Simulation summary

| Formula | Symmetry | Case | Method | Remark | Magnetic moment per atom [Bohr magnetons per atom] | experiment |
|---|---|---|---|---|---|---|
| ScInGaTiO6 | R3 | on the lattice of ScInGaCrO6 | DFT (LDA) | - | 0.09 | - |
| YUO₄ | P4/mmm | (001) biaxial strain, ε = +2.4% | rVV10+U | - | 0.17 | - |
| LaFeO3 | R-3c | spins up-down-up-down | PBEsol+SOC | - | 0.00 | LaFeO3 (orthorhombic perovskite, Pnma): saturation moment per atom 0.0088 μB (single crystal, in a saturating field, weak ferromagnetic moment of canted antiferromagnet, bulk) |
| Fe8Ag | I4/mmm | -1.2% biaxial strain in the (001) plane | DFT (r2SCAN) | - | 2.38 | - |
| Mn₆CN₂ | P3̄1m | at a pressure of 5 GPa | DFT (LDA) | doubtful: it relaxed to a cell whose proportions differ from the given one's by over 8% | 0.00 | - |
| InMn₄NiSe₈ | F4̄3m | - | HSE12 | doubtful | 1.07 | - |
| FeOCl | P2/c | - | BEEF-vdW | - | 0.00 | - |
| Co₂Pt₂NiAl₅ | Amm2 | uniaxial strain ∥ [010]: +2.4% | vdW-DF-cx | - | 0.02 | - |
| MgMnRhPt | F4̄3m | - | DFT (r2SCAN) | - | 1.15 | - |
| NbNi₈ | I4/mmm | - | DFT (r2SCAN) | - | 0.23 | - |
| Fe₉Co₂Ni | P4/mmm | - | HSEsol | - | 2.48 | - |
| Fe₂VCSn | P4/mmm | - | DFT (LDA) | not the ground state | 0.78 | - |
| CsTiI₃ | P6₃/mmc | (101̄0) biaxial strain, ε = +2% | HSE12 | - | 0.40 | - |
| L12 Fe₃Pt | Pm3̄m | - | WC | - | 2.00 | saturation moment per atom 2.2 μB (Cu3Au (L1_2) type, ordered, extrapolated to 0 K, magnetization) |
| TlCoCl₃ | P6₃/mmc | 90° spin-spiral state | DFT-PBEsol | - | 0.00 | - |
| Nb₄VC₃ | P6₃/mmc | - | DFT-PBEsol | - | 0.28 | - |